First-principles data

HSE06 hybrid DFT run on VW2Si3C6 (P3m1) finished: calculated energy band gap = 0.00 eV
M11-L run on Au4Pd (Immm) finished: calculated energy band gap = 0.00 eV
HSE06 hybrid DFT run on NiMo (Pmma) finished: calculated energy band gap = 0.00 eV
DD-RSH-CAM run on Mg2Zn2S2SeTe (Pmm2), 1 + 1 superlattice finished: calculated energy band gap = 2.38 eV